Simulation summary

the second intermediate in the aqueous cleavage of the Ge-Sn bond of GeH2(OH)-SnH3 (a cluster model of GeSn) by HF, 3 further explicit waters, etchant at 1 mol/L, associative path; at this point: with the bond broken and a new group on the center by ωB97M-V/SMD//B3LYP-D4 => q_IAO(central Ge) 1.25 e, IAO atomic charge on the departing Sn atom -0.05 e, Ge–F Wiberg index for the newly created bond 0.57
second transition state in the aqueous cleavage of the Ge-H bond of GeH(GeH3)2-H (a cluster model of germanium) by OH⁻, 4 further explicit waters, etchant at 1 mol/L, direct path with no adduct; at this point: H transfer by ωB97M-V/SMD//B3LYP-D4 => q_IAO(central Ge) 0.56 e, IAO atomic charge on the departing H atom -0.42 e